## Ta4NbV2 (Cmmm)
WC results
remark: doubtful: it includes the strain energy of another functional's geometry
ΔE_mix vs. P6/mmm Ta4V3 and P6/mmm Ta4Nb3: -1.697 meV per atom